[r²SCAN] GaNi6Sc2 [C2/m, no. 12]: Ga quadrupolar coupling constant CQ (absolute value) = 31.5 MHz, frequency of the uppermost Ga NQR line = 15.8 MHz